First-principles data

Formula, System, Theory, Remark, Result
α-cristobalite SiO2(101) with 4.9 single silanols per nm², "reaction O-Sb(OEt)2* + H → O-Sb(OEt)* + EtOH (ligand's removal by a hydrogen atom; following O-H* + Sb(OEt)3 → O-Sb(OEt)2* + EtOH; the grafted Sb is bonded to one O of the surface), 1.63 nm² cell", r2SCAN+rVV10, not checked against measurements, "ΔE_ads before reaction (negative if bound) -0.07 eV; reaction energy ΔE, separated reactants → separated products -0.72 eV; reaction energy at the most stable site found, from separated reactants to separated products -0.79 eV; pre-desorption reaction energy, from separated reactants to adsorbed products -1.58 eV; energy of desorption of the gaseous product 0.86 eV"
bare NiAl(110), "ordered monolayer of the thiol C10H5F17S (R-SH → RS* + ½ H2, R = 1H,1H,2H,2H-perfluorodecyl), 2.89 molecules per nm², 1 per cell", BEEF-vdW on rev-vdW-DF2 geometries, not checked against measurements, SAM formation energy per molecule vs the unfunctionalized surface and gas-phase precursor (negative if exothermic) -1.56 eV; surface work function prior to functionalisation 4.91 eV